Calculated properties

Q: What does HSE06 on r2SCAN geometries give for an H atom (neighbours Ga at 1.78 Å (which has 4 O), In at 1.85 Å (5 O); nearest O at 2.32 and 2.47 Å) at an O vacancy holding two H (charge 0; as two H on metals; the missing O was bonded to 2 In, 1 Ga and 1 Zn; nearest metals Zn at 1.7 Å, Ga at 2.0 Å, In at 2.8 Å, In at 2.8 Å and In at 3.2 Å) in In-Ga-Zn oxide (amorphous, 3:2:1 metal atomic ratio) (remark: such values missed their lab check, which had only other elements; a learned potential made the glass; includes a lasting rearrangement of the glass)?
A: The C_Q (e²qQ/h) of ²H is 0.072 MHz and the EFG tensor asymmetry is 0.12.

Task: estimate the r²SCAN result for an H atom (neighbours Ga at 1.88 Å (which has 5 O), In at 1.92 Å (4 O), In at 2.25 Å (5 O); nearest O at 2.47 and 2.48 Å) at an O vacancy holding one H (charge -1; as H on metal; the missing O was bonded to 3 In and 1 Ga; nearest metals In at 1.9 Å, In at 2.0 Å, Ga at 2.1 Å, In at 2.7 Å and Ga at 3.7 Å) in amorphous In-Ga oxide (In:Ga = 3:1) (remark: such values missed their lab check, which had only other elements; a learned potential made the glass; it may ionize in a larger cell; metals trap two of the electrons, and in HSE06 such forms are almost never as stable as charge +1).
Answer: C_Q (e²qQ/h) of ²H 0.049 MHz and EFG tensor asymmetry 0.38

Task: estimate the HSE06 on r2SCAN geometries result for an H atom (neighbours In at 1.80 Å (which has 5 O), In at 2.12 Å (5 O); nearest O at 2.60 and 2.60 Å) at interstitial H (charge -1; as H on metal; nearest metals In at 1.8 Å, In at 2.1 Å, In at 3.1 Å, Ga at 3.3 Å and Ga at 3.3 Å) in amorphous In-Ga-O with In:Ga = 1:1 (remark: such values missed their lab check, which had only other elements; a learned potential made the glass; usually not the lowest form at this charge; includes a lasting rearrangement of the glass).
Answer: C_Q (e²qQ/h) of ²H 0.068 MHz and EFG tensor asymmetry 0.11

Q: What does LAK on r2SCAN geometries give for an H atom (of a hydroxyl; nearest O at 1.028 and 1.54 Å; its O has Zn at 1.99 Å (which has 4 O), Zn at 2.01 Å (4 O), Zn at 2.04 Å (4 O)) at interstitial H (charge -1; as a hydroxyl; nearest metals Zn at 2.2 Å, Zn at 2.3 Å, Zn at 2.4 Å, Zn at 2.5 Å and Zn at 2.8 Å) in amorphous Ga-Zn-O with Ga:Zn = 1:1 (remark: such values missed their lab check, which had only other elements; a learned potential made the glass; metals trap two of the electrons; includes a lasting rearrangement of the glass)?
A: The C_Q (e²qQ/h) of ²H is 0.133 MHz and the EFG tensor asymmetry is 0.10.